At the MACE-MPA-0 (machine-learned potential) level, Co<sub>2</sub>Ni<sub>3</sub>Pd<sub>2</sub> (space group Cm, no. 8) shows a modulus of rigidity (Hill average) of 87.13 GPa, a Young's modulus (Voigt–Reuss–Hill average) of 226.9 GPa, a Hill-averaged Poisson ratio of 0.302, a longitudinal sound velocity v<sub>l</sub> (polycrystalline) of 5.626 km s⁻¹, a polycrystalline transverse sound velocity of 2.995 km s⁻¹ and an elastic Debye temperature θ<sub>D</sub> of 430.7 K.

At the MACE-MPA-0 (machine-learned potential) level, Pd2AuBi4 (space group R-3m) (at 2 GPa) shows a V/N of 25.0 Å3/atom.